ordered TiSi₀.₅Ge₀.₅ in C2/m, monoclinic / PBEsol / a-axis length 4.367 Å / length of lattice vector b 3.639 Å / c 7.520 Å / crystal density 5.480 g/cc / average distance from each atom to its closest neighbor 2.593 Å / lattice parameter β (conventional cell) 94.89 °
Zr₃CN₂ in I4/mmm, tetragonal / r2SCAN / N(E) within ~0.2 eV of E_F 0.247 states/eV per atom
C15 Pt₂Na, neutral Na vacancy, 24-atom simulation cell, Pt-rich chemical potentials / rSCAN (remark: doubtful: it includes the strain energy of another functional's geometry) / E_form 1.29 eV
RuCo, thin (001)-oriented layer, roughly 12 Å in thickness, outermost Ru sites occupied by Mn / r2SCAN (remark: doubtful) / work function Φ 4.50 eV